First-principles data

CoSbS$_3$ (C2/m), isolated sheet, 1 ML | r2SCAN (remark: doubtful: the gap is so narrow that the bands may be crossed or inverted) | computed minimum vertical band gap 0.112 eV
Bi$_2$TiO$_5$ (bismuth titanium oxide) (Cmc2$_1$), P substitutional on O (P$_{\mathrm{O}}$) (1-fold site), 1/20 substitution | PBEsol | substitution energy E$_{sub}$ 5.54 eV
Sn$_3$SiSeO$_7$ (C2) | MACE-MPA-0 (machine-learned potential) | maximum phonon frequency at Γ (simulation cell) 759.1 cm^-1
La-Ni-In compound LaNi$_9$In$_2$ (P4/mbm), (100)-oriented surface, 12.3 Å thin film | r2SCAN | γ$_{surf}$ 1.80 J/m²